A neutral missing Sn atom (site 1 of 3) in triclinic Sn<sub>3</sub>Ge<sub>5</sub>SeTe<sub>7</sub> (P1) (32-atom cell, from the pure elements) was studied in r2SCAN meta-GGA (remark: doubtful: it includes the strain energy of another functional's geometry), where its defect formation energy equals 0.06 eV.
A neutral Cu-on-Ni antisite in tetragonal TiNi<sub>2</sub>Cu (P4/mmm) (32-atom cell, from the pure elements) was studied in AM05 (remark: doubtful: it includes the strain energy of another functional's geometry), where its defect formation energy equals 0.62 eV.
Within DFT (PBEsol), a neutral V-on-Ta antisite in TaVO5 (P4/nmm) (28-atom cell, from the pure elements) (remark: doubtful) is found to have a defect formation energy of 2.56 eV.
Within MS0, a neutral Cr-on-Pt antisite (site 2 of 4) in tetragonal Nb<sub>2</sub>CrPt<sub>9</sub> (P4/mmm) (24-atom cell, from the pure elements) (remark: doubtful: it includes the strain energy of another functional's geometry) is found to have a defect formation energy of 0.92 eV.